Simulation summary

1. SiO2 [P6322], +2.4% biaxial strain in the (10-10) plane, other dimensions held: SevenNet-0+D3(BJ) (machine-learned potential) elastic strain energy 10.29 meV per atom, direction-averaged in-plane stress σip (positive for tension) 4.281 GPa
2. AlAs₆Ga₅ [Cm], under biaxial strain of +1.5% in the (001) plane: GFN1-xTB (tight binding) mean atomic volume 24.1 Å³ per atom